DFT (r2SCAN) run on Ti4WCo3 (P4/mmm) finished: mean imaginary dielectric constant ε₂ due to interband transitions at wavelengths of 800 to 2500 nm = 34